Pd5InSe2 [I4/mmm]
functional: r²SCAN+rVV10
reflectance at 450 nm: 58 %
reflectance at 550 nm: 61 %
reflectance at 633 nm: 63 %
reflectance at 650 nm: 63 %